DFT results

Crystal; Space group; Case; Functional; Remark; Result
SrRhAuGa2; P4/nmm; -; r2SCAN; -; volume 20.1 Å³/atom
(100) FeSO4 surface; Pmn2_1; 11.9 Å film; HISS; not the ground state; ionization energy 8.21 eV
InB2P2As; P3m1; -; r2SCAN; -; density of states within about 0.4 eV of the Fermi level 0.126 states/eV per atom
Mg4IrRh3; R-3m; (10-10) surface, 3.8 Å film; HSE06; -; calculated band gap 0.00 eV
(0001) BaMn3As3 surface; P6_3/m; 4.1 Å film; MACE-MPA-0 (machine-learned potential); -; surface energy 0.78 J/m2
SrAgAl6; P4/mmm; Zn_Ag center, 1 in 4; PET-OMAD-S (machine-learned potential); -; substitution energy 0.30 eV
La2Os4Ga3CuC2; I4mm; -; HSE06; -; energy of formation -0.32 eV/atom
(100) In3Ga2Sn2 surface; C2/m; 10.2 Å film; r2SCAN; doubtful; density of states within about 0.2 eV of the Fermi level 0.404 states/eV per atom